Simulation summary

Task: estimate the GGA-PBEsol result for the (010) surface of monoclinic InSn (C2/m) (11.8-Å-thick slab) (remark: doubtful).
Answer: mean density of states in a window of roughly ±0.2 eV centred on E_F 0.448 states/eV per atom

Q: What does GGA-PBEsol give for the (110) surface of tetragonal C2TaV (P4/mmm) (4.3-Å-thick slab)?
A: The surface energy per unit area is 1.8 J/m^2.

Q: What does r²SCAN give for a (110)-oriented slab of Au (~13 Å thick)?
A: The mean density of states in a window of roughly ±0.2 eV centred on E_F is 0.276 states/eV per atom.

Q: What does vdW-DF-cx give for the (100) surface of δ-Ni3Ta (4.2-Å-thick slab)?
A: The mean density of states in a window of roughly ±0.2 eV centred on E_F is 0.730 states/eV per atom.